Computed values

- GaAlO3 [Pna21]: r²SCAN, of the electrons alone, at long wavelengths real part of the refractive index 1.853, double refraction 0.009
- CdAl₂O₄ (cadmium aluminum oxide) [Pnma]: r²SCAN, of the electrons alone, at long wavelengths real part of the refractive index 1.929, double refraction 0.038